AgV4Te8 (F-43m)
functional: HSE06
theoretical band gap: 0.0 eV

ordered AlSb₀.₅P₀.₅ (No. 122)
functional: r2SCAN+rVV10
field gradient Vzz (Al): -0.62 ×10²¹ V/m²
field gradient's asymmetry (Al): 0.46
quadrupole coupling size (Al): 2.19 MHz
highest NQR line (Al): 0.631 MHz
field gradient Vzz (Sb): -1.63 ×10²¹ V/m²
field gradient's asymmetry (Sb): 0.00